Computed values

compound	case	functional	remark	result
reaction in water in which HF, acting with H₃PO₄, cleaves the Si–O bond of a Si(OSiH₃)₂(OH)-OSiH₃ cluster used to model SiO₂	with 3 extra water molecules treated explicitly, 1 mol L⁻¹ preassembled etchant, via an associative pathway	ωB97M-V/SMD//B3LYP-D4	this method missed its lab check	electronic energy change from the separated reactants to the first intermediate (adduct) -28.4 kJ/mol
the aqueous cleavage of the Si-O bond of SiF3-OSi(OH)3 (a cluster model of SiO2) by water (helped by F⁻)	3 further explicit waters, etchant at 1 mol/L, associative path	ωB97M-V/SMD//B3LYP-D4	this method missed its lab check	electronic energy change from the separated reactants to the first intermediate (adduct) -101.8 kJ/mol; ΔE‡_elec (separated reactants → TS2, Si–O bond formation) -66.9 kJ/mol; electronic energy ΔE of intermediate 2 (adduct) referenced to the free reactants -92.2 kJ/mol; electronic energy of TS3 (H transfer) relative to the separated reactants -65.3 kJ/mol